Computed values

At the r²SCAN+SOC level, a (1 0 0) slab of Si4CGe3 [I-42m] (7.9 Å slab) shows an ionization potential of 4.90 eV.

According to DFT-PBEsol, a (0 1 0) slab of LaInO3 [P21/m] (6.1 Å slab) has an ionization potential of 5.19 eV.

According to PBEsol+DMFT, the (10-10) surface of PdNi2 [P-3m1] (4.5 Å film) has a computed Eg of 0.00 eV.

According to DFT-PBEsol, the (100) surface of HfVGa [P4/nmm] (5.5 Å film) has a density of states within about 0.2 eV of the Fermi energy of 1.188 states/eV per atom.

According to DFT-r2SCAN, a (1 1 0) slab of AgCu4 [P4/mmm] (7.6 Å slab) has a WF of 4.49 eV.

At the HSE03 level, a (11-20) slab of CoAuAgSn2 [P3m1] (4.3 Å slab) (remark: doubtful: it includes the strain energy of another functional's geometry) shows a specific surface energy of 0.30 J/m2.

According to DFT-r2SCAN, the neutral Li_{i} defect in CsRbTeF6 [P3] (27-atom cell, chemical potentials of the pure elements) has a formation enthalpy of -1.07 eV.

At the DFT-r2SCAN level, InGa5AsSb5 [P3m1] shows a lattice parameter a of 4.336 angstrom and a unit cell dimension c of 21.27 angstrom.

At the MS-B86bl level, a (1 0 0) slab of Pt2AuGa2 [P4/mbm] (7.4 Å slab) (remark: doubtful: it includes the strain energy of another functional's geometry) shows a specific surface energy of 1.26 J/m2.

At the DFT-PBEsol level, a (1 0 0) slab of Cs2PtF4Cl2 [I4/mmm] (13.9 Å slab) shows an electron affinity χ of 4.75 eV.

At the DFT (LDA) level, the Si_{C} defect in Ti3C2As [P63/mmc] (1 of 16 replaced) shows a density of states within about 0.4 eV of the Fermi energy of 0.440 states/eV per atom.

According to PBEsol+D3(BJ), the (10-10) surface of Cs2CaCdI6 [P-3m1] (7.1 Å film) (remark: doubtful: it includes the strain energy of another functional's geometry) has a specific surface energy of 0.16 J/m2.